According to DD-r2SCANH with spin-orbit coupling, Ga₂BeS₄ [#82] has an offset of the lowest direct gap above the band gap computed with DD-r²SCANH of 0.00 eV.

According to r2SCAN+U, a barium hypomanganate(0001) slab [#166] has an E_ads(H₂O) on a metal or metalloid ion of -0.86 eV, an E_ads(NH₃) on a metal or metalloid ion of -0.57 eV and a ΔΔE_ads(H₂O − NH₃) at a metal/metalloid ion site of -0.29 eV.

According to r2SCANh, PbMg28Cd2ZnO32 [I4/mmm] has a mean atomic volume of 9.8 Å^3/atom.

At the r²SCAN level, the (0001) surface of Ti2NbAlB8 [P6/mmm] shows a work function φ of 4.77 eV.

According to r²SCAN, a GaZn₈Si₇Sb₁₆(105) slab [#82] has a surface formation energy of 0.64 J/m2.

According to HSE06 with spin-orbit coupling where it matters, over all directions, SnNb2O6 [C2/c] has an electron effective mass m* of 2.12 m_0.

At the r²SCAN level, the (110) surface of ZrRuTe [F-43m] shows an ionization potential (IP) of 3.84 eV.

According to DD-r2SCANH with spin-orbit coupling, SnZnSrSe₄ [#40] has a theoretical energy band gap of 3.00 eV. Experiment gives SnZnSrSe4 (orthorhombic) a band gap of 1.82 eV.